Computed values

InPS (C2/m) by r2SCAN+D3(BJ) → m$_{e}$* 0.26 m0
CrPt12Zn3 (P4/mmm), -0.5% biaxial strain in the (001) plane by r2SCAN → magnetic moment per atom 0.2 Bohr magnetons per atom